crystal & space group & case & lab value & method & γ$_{surf}$ [J/m²] \\
\hline
VSi (010) & Amm2, no. 38 & 7.5 Å slab & - & DFT-PBE & 2.10 \\
bcc Cr (110) & - & 22.1 Å slab & Cr (bcc, Im-3m): mean surface energy 2.32 J/m² (best value, extrapolated to 0 K) & MACE-MPA-0 (machine-learned potential) & 3.07 \\